Simulation summary

Co3PdNi6 (P21/m), (010) face, 5.2 Å film by PBEsol => electron work function 4.95 eV
Co2Ge3, (010) film, about 10 Å thick, with Si for the outermost Ge by vdW-DF3-opt1 => electron work function 4.75 eV
Y6GaAs2, (10-10) film, about 14 Å thick (on the ordered crystal's own axes), with Sc for the outermost Y by HSE06 => electron work function 2.89 eV
LaInAl (P-6m2), (11-20) surface, 7.1 Å film by AM05 => electron work function 3.50 eV
YZrGe (P4/nmm), (100) face, 12.4 Å film by PBEsol => electron work function 3.46 eV
Cd6SSe5 (Cmmm), (100) face, 8.4 Å film by r2SCAN => electron work function 5.25 eV
CaTi2Ga4 (I4/mmm), (100) face, 10.2 Å film by PBEsol => electron work function 4.48 eV
CaIn2Ge2 (P-3m1), (11-20) surface, 8.9 Å film by PBEsol (remark: doubtful) => electron work function 3.89 eV
W7Mo5 (C2/m), (100) surface, 6.7 Å film by HSE12s => electron work function 4.86 eV
VMo2C2 (R-3m), (11-20) face, 8.9 Å film by r²SCAN+SOC => electron work function 4.08 eV
PtCu2 (P-3m1), (10-10) surface, 6.9 Å film by r2SCAN => electron work function 4.98 eV
Mg4PdAu2 (R-3m), (0001) face, 21.9 Å film by r2SCAN => electron work function 3.42 eV
Ti2NiAs (P21/m), (100) face, 9.3 Å film by HSE06 => electron work function 4.13 eV
TiNb2Mo4Al (R-3m), (10-10) face, 6.5 Å film by r2SCAN => electron work function 3.98 eV
Ga3B2NP4 (R3m), (11-20) surface, 5.2 Å film by PBEsol => electron work function 5.22 eV
Ti3FeIr2 (P4/mmm), (110) surface, 10.3 Å film by vdW-DF (remark: doubtful: the pseudopotential, basis or grid may have caused an error) => electron work function 3.87 eV